| formula | symmetry | system | method | remark | result |
|---|---|---|---|---|---|
| Sr3CuSn3 | P-1 | - | HSEsol | - | density of states N(E) averaged over approximately EF ± 0.4 eV 0.269 states/eV per atom |
| PdNi2Si3 | P4mm | aluminum substituting for silicon (site 1 of 6), 1 out of 24 | MS-B86bl | - | density of states N(E) averaged over approximately EF ± 0.4 eV 0.264 states/eV per atom |
| Sr2SbSnAs | P-1 | neutral Sn vacancy, 30-atom cell, from the pure elements | PET-OMAD-S (machine-learned potential) | - | formation energy 1.16 eV |
| Hf2ZrNbN4 (11-20) | P-6m2 | 6.2 Å thin film | HISS | doubtful: it includes the strain energy of another functional's geometry | surface energy γ 2.45 J/m2 |